Simulation summary

Crystal  Space group  Case  Method  Remark  Result
orthorhombic ordered ZnSe₀.₆Te₀.₄  Imm2  -  Stillinger-Weber (force field)  -  Voigt–Reuss–Hill shear modulus 32.53 GPa; Hill Young's modulus E_H 85.17 GPa; Hill-averaged Poisson ratio 0.309; polycrystalline longitudinal sound velocity 4.661 km/s; transverse acoustic velocity v_T in polycrystalline form 2.450 km/s; Debye characteristic temperature from elastic data 278.6 K
tetragonal La₃YSc₄Sb₄  I4mm  -  r2SCAN  without LO-TO splitting  highest optical phonon frequency at Γ 238 cm⁻¹
ZnGa2SiAs4  I-42m  -  PET-OMAD-S (machine-learned potential)  -  lowest optical-branch frequency at the BZ center (negative for an imaginary mode) 73.81 cm⁻¹
tetragonal Li₂GeMoN₄  I4̄  +2% equibiaxial strain in (001), other strain components zero  HSE06  -  mean nearest-neighbour distance 1.930 Å; minimum first-shell coordination distance d_min of Ge 1.856 Å; longest Ge–neighbour distance in the first coordination sphere 1.856 Å
orthorhombic YZn₂Ga  Amm2  -  r2SCAN  -  ρ(300 K) 28.8 μΩ-cm
tetragonal PtPd₃  I4/mmm  -  SCAN  -  heat of formation -0.02 eV per atom
trigonal NiCu₃In₂  P3̄m1  +2.4% equibiaxial strain in (101̄0), other strain components zero  MACE-MPA-0 (machine-learned potential)  without LO-TO splitting  highest optical phonon frequency at Γ 169 cm⁻¹
orthorhombic Ba₆SrCa₂Zn₃  Cmm2  -1.5% isotropic strain within the (001) plane  PET-MAD-S 1.6 (machine-learned potential)  -  lowest optical-branch frequency at the BZ center (negative for an imaginary mode) 36.52 cm⁻¹
tetragonal RuPtCuAl₃  I4/mmm  -  HSE06  -  volume 13.4 Å^3/atom
orthorhombic Sc₄Bi₃Te  Cmmm  -  optB86b-vdW  -  volume 26.3 Å^3/atom
VMoSe3Te  P3m1  -  r2SCAN+D3(BJ)  -  heat of formation -0.66 eV per atom
trigonal Ba₂CaTe₃  P3̄m1  -  r2SCAN  -  volume 40.0 Å^3/atom
In2Ga2AsBi3  Pmm2  -  PBEsol  metallic, and in good metals electrons carry most of the heat; the lattice part leaves out scattering by electrons, so may be too high  lowest optical-branch frequency at the BZ center (negative for an imaginary mode) 21.70 cm⁻¹; lattice thermal conductivity (κ_xx + κ_yy + κ_zz)/3 at 300 K 2.709 W/(m K); directionally averaged lattice thermal conductivity at 300 K without isotope scattering 2.713 W/(m K)
CuAlGaS3Br  Cm  -  TASK  -  theoretical minimum direct band gap 2.024 eV
orthorhombic FrCsRb₂Pt₂H₄  Amm2  -  PBEsol  -  volume 24.1 Å^3/atom
Sc3RuGa3Ge2  P-62m  -  HSE12s+SOC  -  volume 17.4 Å^3/atom